1. S-decorated O vacancy near the interface of amorphous Al2O3 on amorphous In3GaZn2O8, in the amorphous In3GaZn2O8, 0.4 Å away from interface 1: TASK (remark: one site in one model; the glass itself may hold the carrier; the passivant doesn't stay bonded at the defect; includes a wider rearrangement of the stack; an unsure charge correction; the same calculation in HSE06 missed its lab check) transition level above valence band of amorphous In3GaZn2O8 (+4/0) 0.85 eV
2. H-decorated In vacancy near the interface of amorphous HfO2 on amorphous In3GaZn2O8, in the amorphous In3GaZn2O8, 3.2 Å away from interface 1: r²SCAN (remark: one site in one model; a metastable level in HSE06; the glass itself may hold the carrier; the same calculation in HSE06 missed its lab check) transition level above valence band of amorphous In3GaZn2O8 (0/-1) 0.62 eV, transition level above valence band of amorphous In3GaZn2O8 (-1/-2) 0.29 eV